DFT results

With HSE06, we obtain for interstitial Cl in amorphous Ga2O3 (mean over 4 sites with 2 Ga around the defect's anion) (remark: a learned potential made the glass; not checked against measurements; a lower hop is often missed; one hop doesn't show how mobile it is) a lowest single-hop barrier (charge -1, Cl moves to another place) of 2.17 eV.